- quartz (SiO2) in P3_221, No. 154, arsenic-for-silicon substitution, ground-state structure at each charge state q: HSE06 (remark: not checked against measurements) thermodynamic transition level ε(+1/-1) relative to the valence band maximum at a hydrostatic volumetric strain of -1.5% 4.329 eV, thermodynamic transition level ε(+1/-1) relative to the valence band maximum at a hydrostatic volumetric strain of +1.5% 4.233 eV, Fermi level above EV at which the stable charge state changes between +1 and -1, with -2% biaxial strain in the (001) plane 4.415 eV, Fermi level above EV at which the stable charge state changes between +1 and -1, with +2% biaxial strain in the (001) plane 4.152 eV, defect level E(+1/-1) − Ev in the most stable orientation, uniaxially stressed along [100] to -1% strain 4.299 eV, defect level E(+1/-1) − Ev in the most stable orientation, uniaxially stressed along [100] to +1% strain 4.232 eV
- 3C-SiC, vacancy–vacancy defect pair (V_C–V_C), ground-state structure at each charge state q: HSE06 (remark: not checked against measurements) thermodynamic transition level ε(+2/+1) relative to the valence band maximum at a hydrostatic volumetric strain of -1.5% 1.395 eV, thermodynamic transition level ε(+2/+1) relative to the valence band maximum at a hydrostatic volumetric strain of +1.5% 1.426 eV, (+2/+1) transition level above the valence band maximum under -2% biaxial (001) in-plane strain, for the lowest-energy orientation 1.365 eV, (+2/+1) transition level above the valence band maximum under +2% biaxial (001) in-plane strain, for the lowest-energy orientation 1.312 eV, defect level E(+2/+1) − Ev in the most stable orientation, uniaxially stressed along [110] to -1% strain 1.293 eV, defect level E(+2/+1) − Ev in the most stable orientation, uniaxially stressed along [110] to +1% strain 1.391 eV
- m-ZrO2, hydrogen–vacancy defect pair (H_i–V_O), ground-state structure at each charge state q: HSE06 (remark: the supercell may bias an open shell's anisotropy; not checked against measurements) thermodynamic transition level ε(-1/-2) relative to the valence band maximum at a hydrostatic volumetric strain of -1.5% 5.152 eV, thermodynamic transition level ε(-1/-2) relative to the valence band maximum at a hydrostatic volumetric strain of +1.5% 5.109 eV, Fermi level above EV at which the stable charge state changes between -1 and -2, with -2% biaxial strain in the (001) plane 5.340 eV, Fermi level above EV at which the stable charge state changes between -1 and -2, with +2% biaxial strain in the (001) plane 4.963 eV, (-1/-2) charge transition level above the VBM at -1% strain under uniaxial stress along [100] 5.150 eV, (-1/-2) charge transition level above the VBM at +1% strain under uniaxial stress along [100] 5.095 eV
- zinc-blende SiGe in F-43m, Se on Si's site, an ordered alloy, in its lowest form at each charge: HSE06 (remark: not checked against measurements) thermodynamic transition level ε(+1/0) relative to the valence band maximum at a hydrostatic volumetric strain of -1.5% 0.758 eV, thermodynamic transition level ε(+1/0) relative to the valence band maximum at a hydrostatic volumetric strain of +1.5% 0.761 eV, Fermi level above EV at which the stable charge state changes between +1 and 0, with -2% biaxial strain in the (001) plane 0.638 eV, Fermi level above EV at which the stable charge state changes between +1 and 0, with +2% biaxial strain in the (001) plane 0.571 eV, (+1/0) charge transition level above the VBM at -1% strain under uniaxial stress along [110] 0.685 eV, (+1/0) charge transition level above the VBM at +1% strain under uniaxial stress along [110] 0.715 eV
- β-Ga2O3 in C2/m, No. 12, oxygen–germanium defect pair (O_i–Ge_Ga), ground-state structure at each charge state q: HSE06 (remark: the pair may not be bound; the supercell may bias an open shell's anisotropy; its two charges lie on unlike sites or axes; not checked against measurements) thermodynamic transition level ε(+2/+1) relative to the valence band maximum at a hydrostatic volumetric strain of -1.5% 1.159 eV, thermodynamic transition level ε(+2/+1) relative to the valence band maximum at a hydrostatic volumetric strain of +1.5% 1.224 eV, Fermi level above EV at which the stable charge state changes between +2 and +1, with -2% biaxial strain in the (001) plane 1.141 eV, Fermi level above EV at which the stable charge state changes between +2 and +1, with +2% biaxial strain in the (001) plane 1.118 eV, (+2/+1) charge transition level above the VBM at -1% strain under uniaxial stress along [100] 1.150 eV, (+2/+1) charge transition level above the VBM at +1% strain under uniaxial stress along [100] 1.230 eV
- wurtzite AlN, carbon-for-nitrogen substitution, ground-state structure at each charge state q: HSE06 (remark: not checked against measurements) thermodynamic transition level ε(0/-1) relative to the valence band maximum at a hydrostatic volumetric strain of -1.5% 1.687 eV, thermodynamic transition level ε(0/-1) relative to the valence band maximum at a hydrostatic volumetric strain of +1.5% 1.665 eV, Fermi level above EV at which the stable charge state changes between 0 and -1, with -2% biaxial strain in the (001) plane 1.875 eV, Fermi level above EV at which the stable charge state changes between 0 and -1, with +2% biaxial strain in the (001) plane 1.558 eV, defect level E(0/-1) − Ev in the most stable orientation, uniaxially stressed along [100] to -1% strain 1.709 eV, defect level E(0/-1) − Ev in the most stable orientation, uniaxially stressed along [100] to +1% strain 1.657 eV
- wurtzite GaN in P63mc, Pb on Ga's site, in its lowest form at each charge: HSE06 (remark: not checked against measurements) thermodynamic transition level ε(+1/0) relative to the valence band maximum at a hydrostatic volumetric strain of -1.5% 2.734 eV, thermodynamic transition level ε(+1/0) relative to the valence band maximum at a hydrostatic volumetric strain of +1.5% 2.612 eV, Fermi level above EV at which the stable charge state changes between +1 and 0, with -2% biaxial strain in the (001) plane 2.682 eV, Fermi level above EV at which the stable charge state changes between +1 and 0, with +2% biaxial strain in the (001) plane 2.478 eV, (+1/0) charge transition level above the VBM at -1% strain under uniaxial stress along [100] 2.640 eV, (+1/0) charge transition level above the VBM at +1% strain under uniaxial stress along [100] 2.629 eV
- ZnGaInO4 in P2/m, No. 10, oxygen self-interstitial, ordered cations, ground-state configuration in each charge state: HSE06 (remark: the supercell may bias an open shell's anisotropy; not checked against measurements) thermodynamic transition level ε(+1/0) relative to the valence band maximum at a hydrostatic volumetric strain of -1.5% 0.726 eV, thermodynamic transition level ε(+1/0) relative to the valence band maximum at a hydrostatic volumetric strain of +1.5% 0.857 eV, Fermi level above EV at which the stable charge state changes between +1 and 0, with -2% biaxial strain in the (001) plane 1.045 eV, Fermi level above EV at which the stable charge state changes between +1 and 0, with +2% biaxial strain in the (001) plane 0.572 eV, (+1/0) charge transition level above the VBM at -1% strain under uniaxial stress along [100] 0.831 eV, (+1/0) charge transition level above the VBM at +1% strain under uniaxial stress along [100] 0.752 eV
- diamond cubic Si, substitutional rhodium atom, ground-state structure at each charge state q: HSE06 thermodynamic transition level ε(+1/0) relative to the valence band maximum at a hydrostatic volumetric strain of -1.5% 0.580 eV, thermodynamic transition level ε(+1/0) relative to the valence band maximum at a hydrostatic volumetric strain of +1.5% 0.591 eV, (+1/0) transition level above the valence band maximum under -2% biaxial (001) in-plane strain, for the lowest-energy orientation 0.374 eV, (+1/0) transition level above the valence band maximum under +2% biaxial (001) in-plane strain, for the lowest-energy orientation 0.350 eV, defect level E(+1/0) − Ev in the most stable orientation, uniaxially stressed along [110] to -1% strain 0.482 eV, defect level E(+1/0) − Ev in the most stable orientation, uniaxially stressed along [110] to +1% strain 0.484 eV
- monoclinic HfO2, fluorine–fluorine defect pair (F_i–F_O), ground-state structure at each charge state q: HSE06 (remark: the supercell may bias an open shell's anisotropy; not checked against measurements) thermodynamic transition level ε(0/-1) relative to the valence band maximum at a hydrostatic volumetric strain of -1.5% 5.696 eV, thermodynamic transition level ε(0/-1) relative to the valence band maximum at a hydrostatic volumetric strain of +1.5% 5.599 eV, Fermi level above EV at which the stable charge state changes between 0 and -1, with -2% biaxial strain in the (001) plane 5.783 eV, Fermi level above EV at which the stable charge state changes between 0 and -1, with +2% biaxial strain in the (001) plane 5.551 eV, (0/-1) charge transition level above the VBM at -1% strain under uniaxial stress along [100] 5.706 eV, (0/-1) charge transition level above the VBM at +1% strain under uniaxial stress along [100] 5.573 eV
- α-quartz GeO2 in P3121, F on O's site next to interstitial H, in its lowest form at each charge: HSE06 (remark: the pair may not be bound; not checked against measurements) thermodynamic transition level ε(+2/0) relative to the valence band maximum at a hydrostatic volumetric strain of -1.5% 3.437 eV, thermodynamic transition level ε(+2/0) relative to the valence band maximum at a hydrostatic volumetric strain of +1.5% 3.379 eV, Fermi level above EV at which the stable charge state changes between +2 and 0, with -2% biaxial strain in the (001) plane 3.445 eV, defect level E(+2/0) − Ev in the most stable orientation, uniaxially stressed along [100] to -1% strain 3.429 eV, defect level E(+2/0) − Ev in the most stable orientation, uniaxially stressed along [100] to +1% strain 3.401 eV
- rhombohedral AlLaO3, vacancy–vacancy defect pair (V_O–V_La), ground-state structure at each charge state q: HSE06 (remark: rough, as the host's stress is far from linear; the supercell may bias an open shell's anisotropy; depends on the cell's size; not checked against measurements) thermodynamic transition level ε(+1/0) relative to the valence band maximum at a hydrostatic volumetric strain of -1.5% 0.488 eV, Fermi level above EV at which the stable charge state changes between +1 and 0, with +2% biaxial strain in the (001) plane 0.495 eV
- alpha-Al2O3, ruthenium at an interstitial site, ground-state structure at each charge state q: HSE06 (remark: the supercell may bias an open shell's anisotropy; not checked against measurements) thermodynamic transition level ε(+3/+2) relative to the valence band maximum at a hydrostatic volumetric strain of -1.5% 1.757 eV, thermodynamic transition level ε(+3/+2) relative to the valence band maximum at a hydrostatic volumetric strain of +1.5% 1.928 eV, Fermi level above EV at which the stable charge state changes between +3 and +2, with -2% biaxial strain in the (001) plane 1.861 eV, Fermi level above EV at which the stable charge state changes between +3 and +2, with +2% biaxial strain in the (001) plane 1.617 eV, defect level E(+3/+2) − Ev in the most stable orientation, uniaxially stressed along [100] to -1% strain 1.852 eV, defect level E(+3/+2) − Ev in the most stable orientation, uniaxially stressed along [100] to +1% strain 1.795 eV
- wurtzite ZnO, bismuth-for-zinc substitution, ground-state structure at each charge state q: HSE06 (remark: not checked against measurements) thermodynamic transition level ε(+2/+1) relative to the valence band maximum at a hydrostatic volumetric strain of -1.5% 0.349 eV, thermodynamic transition level ε(+2/+1) relative to the valence band maximum at a hydrostatic volumetric strain of +1.5% 0.413 eV, Fermi level above EV at which the stable charge state changes between +2 and +1, with -2% biaxial strain in the (001) plane 0.264 eV, Fermi level above EV at which the stable charge state changes between +2 and +1, with +2% biaxial strain in the (001) plane 0.491 eV, (+2/+1) charge transition level above the VBM at -1% strain under uniaxial stress along [100] 0.347 eV, (+2/+1) charge transition level above the VBM at +1% strain under uniaxial stress along [100] 0.380 eV
- beta-Si3N4 in P6_3/m, No. 176, gold at an interstitial site, ground-state structure at each charge state q: HSE06 (remark: the supercell may bias an open shell's anisotropy; not checked against measurements) thermodynamic transition level ε(0/-1) relative to the valence band maximum at a hydrostatic volumetric strain of -1.5% 3.465 eV, thermodynamic transition level ε(0/-1) relative to the valence band maximum at a hydrostatic volumetric strain of +1.5% 3.473 eV, Fermi level above EV at which the stable charge state changes between 0 and -1, with -2% biaxial strain in the (001) plane 3.382 eV, Fermi level above EV at which the stable charge state changes between 0 and -1, with +2% biaxial strain in the (001) plane 3.533 eV, (0/-1) charge transition level above the VBM at -1% strain under uniaxial stress along [100] 3.447 eV, (0/-1) charge transition level above the VBM at +1% strain under uniaxial stress along [100] 3.467 eV
- C in Fd-3m, No. 227, substitutional fluorine atom, ground-state structure at each charge state q: HSE06 thermodynamic transition level ε(0/-1) relative to the valence band maximum at a hydrostatic volumetric strain of -1.5% 3.517 eV, thermodynamic transition level ε(0/-1) relative to the valence band maximum at a hydrostatic volumetric strain of +1.5% 3.494 eV, (0/-1) transition level above the valence band maximum under -2% biaxial (001) in-plane strain, for the lowest-energy orientation 3.354 eV, (0/-1) transition level above the valence band maximum under +2% biaxial (001) in-plane strain, for the lowest-energy orientation 3.229 eV, defect level E(0/-1) − Ev in the most stable orientation, uniaxially stressed along [110] to -1% strain 3.426 eV, defect level E(0/-1) − Ev in the most stable orientation, uniaxially stressed along [110] to +1% strain 3.412 eV